Calculated properties

In experiments on Ni2TiSn (Fm-3m), the density is 8.35 g/cm³ (AlCu2Mn type, powder, X-ray density). According to r2SCAN meta-GGA, Ni2TiSn in Fm-3m has a density of 8.45 g/cm³, an energy above competing phases of 55 meV/atom, a cohesive energy of 4.74 eV/atom and a states at Fermi level of 0.58 per eV per atom. At the r²SCAN+rVV10 level, K<sub>3</sub>LiCaCl<sub>6</sub> in R-3c shows a density of 2.16 g/cm³, an energy above competing phases of 34 meV/atom and a cohesive energy of 3.70 eV/atom. Experimentally, PrSi2 (I41/amd) has a density of 5.46 g/cm³ (tetragonal, 298 K). At the r2SCAN meta-GGA level, PrSi<sub>2</sub> in I4<sub>1</sub>/amd shows a density of 5.15 g/cm³, an energy above competing phases of 10 meV/atom and a states at Fermi level of 0.46 per eV per atom. According to r2SCAN meta-GGA, W3ReGa in P4/nmm has a density of 17.53 g/cm³, an energy above competing phases of -4 meV/atom, a cohesive energy of 6.91 eV/atom and a states at Fermi level of 0.32 per eV per atom. At the r²SCAN+rVV10 level, KRhSe<sub>2</sub> in R-3m shows a density of 5.54 g/cm³, an energy above competing phases of -60 meV/atom and a cohesive energy of 3.91 eV/atom. In the lab, TiSi2 (Fddd) shows a density of 4.043 g/cm³. According to r2SCAN meta-GGA, C40 TiSi2 in P6222 has a density of 4.12 g/cm³, a cohesive energy of 5.18 eV/atom and a states at Fermi level of 0.391 per eV per atom. According to r2SCAN meta-GGA, ZnGa<sub>3</sub>ON<sub>3</sub> in P1 has a density of 6.00 g/cm³, an energy above competing phases of 32 meV/atom and a cohesive energy of 4.27 eV/atom. At the r2SCAN meta-GGA level, LiFe<sub>5</sub>As<sub>4</sub> in C2/m shows a density of 6.58 g/cm³, a cohesive energy of 3.82 eV/atom and a states at Fermi level of 0.323 per eV per atom. According to r2SCAN meta-GGA, Ba<sub>2</sub>HgSe<sub>2</sub> in Cmcm has a density of 5.82 g/cm³, an energy above competing phases of 102 meV/atom and a cohesive energy of 3.73 eV/atom. According to r2SCAN meta-GGA, Mn<sub>2</sub>FeGe<sub>3</sub> in Cmmm has a density of 7.14 g/cm³, an energy above competing phases of 54 meV/atom, a cohesive energy of 3.87 eV/atom and a states at Fermi level of 0.38 per eV per atom. At the r²SCAN+rVV10 level, Rh<sub>2</sub>SnTe in P2<sub>1</sub>/m shows a density of 10.07 g/cm³, an energy above competing phases of 32 meV/atom, a cohesive energy of 4.86 eV/atom and a states at Fermi level of 0.37 per eV per atom. According to r2SCAN meta-GGA, ThHfO<sub>4</sub> in P2/c has a density of 9.68 g/cm³, an energy above competing phases of 45 meV/atom and a cohesive energy of 7.90 eV/atom. In the lab, N2O5 (P63/mmc) shows a density of 2000 kg/m³ (solid, 298 K). At the r²SCAN+rVV10 level, nitronium nitrate (N<sub>2</sub>O<sub>5</sub>) shows a density of 2.27 g/cm³, an energy above competing phases of 32 meV/atom and a cohesive energy of 3.58 eV/atom. At the r2SCAN meta-GGA level, HgZnGe<sub>2</sub>O<sub>6</sub> in C2/c shows a density of 6.64 g/cm³, an energy above competing phases of 33 meV/atom and a cohesive energy of 4.12 eV/atom. According to r2SCAN meta-GGA, Ta<sub>5</sub>Si<sub>8</sub> in I4/mcm has a density of 9.68 g/cm³, an energy above competing phases of 297 meV/atom, a cohesive energy of 6.13 eV/atom and a states at Fermi level of 0.38 per eV per atom. At the r2SCAN meta-GGA level, NaLa<sub>2</sub>Th<sub>3</sub> in P-3m1 shows a density of 7.99 g/cm³, an energy above competing phases of 34 meV/atom, a cohesive energy of 4.43 eV/atom and a states at Fermi level of 1.02 per eV per atom.